At the DFT-r2SCAN level, Ce3Ni2Ga2 in Pbcm, No. 57 shows a total magnetic moment per atom of 0.43 μB/atom.
At the r2SCAN+rVV10 level, UTe2Cl2 in C2/m shows an E_above_hull of 54 meV atom⁻¹, a cohesive energy per atom of 4.15 eV atom⁻¹, a mass density of 5.89 g/cc and a formation energy E_f calculated with spin–orbit coupling (SOC) of -1.415 eV atom⁻¹.
At the r2SCAN+SOC level, Rb4Hf3S14 in C2/c, No. 15 shows a spin-orbit-induced spin splitting in the valence band of 0.00 meV, a VB spin-splitting coefficient α of 0.00 eV Å, a conduction-band spin splitting of 0.00 meV and a coefficient α of the linear-in-k spin splitting in the conduction band of 0.00 eV Å.
At the DFT-r2SCAN level, CaRu2SiAs in I4mm, No. 107 shows a ⟨ε_2^inter⟩ (800–2500 nm) of 16.